Within a mean-field microkinetic model on rev-vdW-DF2 (worse than guessing on published processes), thermal ALD of CuAl on Al/Cu-terminated η2-CuAl(001) (axes b < c < a) from Cu(dmap)2, then Al(C2H5)3 (doses: 10 Pa for 2 s then 100 Pa for 10 s, with 5 s purges, dmap: 1-dimethylamino-2-propoxide) (remark: this model missed its lab check; growth from the precursor alone may be false; the precursor already loosens a ligand as it lands; the model has no sink for the precursor's carbon, so any that stays limits growth; saturation is unsure, as dense layers rebuild the surface; no growth of CuAl; that may be false, as this functional puts deposition too far uphill) is found to have a net Al GPC at 100 °C of 0.00 atoms/nm² and a net Cu GPC at 100 °C of 0.00 atoms/nm².